Simulation summary

crystal & case & method & remark & length of the F–Al bond formed in the reaction, in the product geometry [Å] & length of the S–O bond formed in the reaction, in the product geometry [Å] \\
\hline
pristine amorphous Al$_2$O$_3$ surface & ligand transfer O* + SF4 → O-SF3* + F*, which hands F to a top Al atom (originally bonded to 3 O), 1.11 nm² cell & r²SCAN+rVV10 & one patch of a glass that a learned potential made & 1.66 & 1.72 \\